Compound & Symmetry & Functional & Mean distance from the Ag site to its 5 nearest neighbours [Å] \\
\hline
CsAgH₄N₂ & Pm & DFT-PBEsol & 2.367 \\